| Formula | Symmetry | System | Theory | Result |
|---|---|---|---|---|
| Sc2NiAl4Si2 | - | (001) film, about 9 Å thick (on the ordered crystal's own axes), with Lu for the outermost Sc | optB88-vdW | density of states within about 0.2 eV of the Fermi energy 0.563 states/eV per atom |
| ordered Mg0.5Cd0.5Te | Cm | Zn(Cd) defect (site 1 of 2), substitution level 1/12 | hybrid DFT (HSE06) | theoretical largest energy gap near the Fermi level 2.339 eV; theoretical ε(lowest unoccupied) − ε(highest occupied) 2.339 eV |
| HfZrSbAs | P-6m2 | (11-20) surface, 9.7 Å film | hybrid DFT (HSE06) | theoretical VBM–CBM gap 0.00 eV |
| VNi | P4/nmm | - | r2SCAN+rVV10 | average volume per atom 11.7 Å³/atom |